BN, nitrogen recoil atom, hexagonal BN structure, bonded to 3 B, 192-atom cell at 0 K, at r2SCAN+rVV10's lattice, kicked about 3° off [11-20], 33° from pointing at a bonded neighbour, on a line that passes 0.1 Å from the N atom 2.5 Å ahead, one trajectory after a recoil of 32.6 eV
functional: r2SCAN
remark: not checked against measurements
energy stored in the relaxed damage: 10.15 eV